At the DFT-r2SCAN level, Ti-site Nb in titanium orthosilicate in F-43m (on 1 of 4 sublattice sites) shows a net spin moment of the cell of 0.999 μB and a largest spin moment on one atom of 0.582 μB.